Simulation summary

PBEsol+U gives a freestanding sheet of CuF2 (biaxially strained in plane by +1.2%) an ionization potential of 8.79 eV.